{"compound": "HfO2", "space_group": "Pca21", "system": "F on O's site next to interstitial H, charge -1, spin 1/2, on the O site with 3 Hf at a mean 2.10 Å, about C1 symmetry, nucleus: Hf with 6 O at 2.10 to 2.41 Å, 1 F at 2.13 Å and 1 H at 2.19 Å, 3.52 Å from the atom with the most spin", "method": "DD-PBE0 on HSE06 geometries", "remark": "hardly checked against measurements for such a metal; this charge is never the stable one; the electron may be partly the host's own; the orbital term is left out, and may be large; the isotropic part lacks core polarization", "isotropic ¹⁷⁷Hf hyperfine coupling a [MHz]": 72.4, "axial ¹⁷⁷Hf hyperfine coupling b (A∥ = a + 2b) [MHz]": 6.93}